Q: What does LAK give for triclinic GeHfN8Si4 (space group #1) (remark: doubtful: it includes the strain energy of another functional's geometry)?
A: The mixing enthalpy with respect to Cc GeSi2N4 and Cc HfSi2N4 is 60.52 meV per atom.